Crystal  System  Method  Mean Bader charge ⟨q_Cl⟩ of its bonding partners before the recoil [e]  Mean Bader charge ⟨q_Hf⟩ of its bonding partners before the recoil [e]  Mean Bader charge ⟨q_O⟩ of its bonding partners before the recoil [e]
chlorinated monoclinic HfO₂(1̄11) with 2.3 terminal Cl per nm² and 6.9 bridging Cl per nm²  recoil ejection of HfCl from the surface, outward-normal kick to the whole HfCl group incl. shared ligands, 4 Hf-O, 2 Hf-Cl and 2 Cl-Hf bonds to the surface, Hf 2.16 Å below the highest atom, 1.31 nm² cell, 0 K  r2SCAN  -0.65  2.58  -1.27